* tetragonal ordered Zn$_{0.5}$Cd$_{0.5}$O (P$\bar{4}$m2): WC E$_{f}$ -1.28 eV per atom
* hexagonal CHfNZr (P$\bar{6}$m2), m/n superlattice, m = 2, n = 2: DFT-PBE E$_{f}$ -1.22 eV per atom
* hexagonal ordered ZrMo$_{0.5}$W$_{0.5}$N$_{2}$ (P$\bar{6}$m2), m/n superlattice, m = 1, n = 1: DFT-PBE E$_{f}$ -0.84 eV per atom
* cubic lanthanum gallium oxide (LaGaO$_{3}$) (Pm$\bar{3}$m): DFT-PBEsol E$_{f}$ -2.73 eV per atom
* trigonal titanium vanadium chromium nitride (TiVCrN$_{3}$) (P$\bar{3}$m1): DFT (LDA) E$_{f}$ -1.40 eV per atom
* rhombohedral ordered LiTa$_{0.5}$Nb$_{0.5}$O$_{3}$ (R3): MS2 (remark: doubtful: it includes the strain energy of another functional's geometry) E$_{f}$ -2.78 eV per atom
* monoclinic ordered Sn$_{0.25}$Si$_{0.375}$Ge$_{0.375}$ (P2$_{1}$), m/n superlattice, m = 2, n = 2: DFT-PBE E$_{f}$ 0.09 eV per atom
* trigonal BiF$_{2}$LaTe$_{2}$ (P3m1), m/n superlattice, m = 1, n = 1: rSCAN E$_{f}$ -2.01 eV per atom